Calculated properties

With DFT (r2SCAN), we obtain for a Zn atom (bonded to 4 O; to 5 O without the defect; 2.49 Å from the defect) at an O vacancy (charge 0; the missing O was bonded to 1 In, 1 Ga and 2 Zn; nearest metals Ga at 1.5 Å, Zn at 1.5 Å, In at 2.2 Å, Zn at 2.5 Å and Zn at 3.6 Å) in a-InGaZnO<sub>4</sub> obtained at a quenching rate of 3 K ps⁻¹ (remark: such values missed their lab check; a learned potential made the glass) a ⁶⁷Zn quadrupole coupling constant (C_Q) of 18.9 MHz and an EFG tensor asymmetry of 0.72.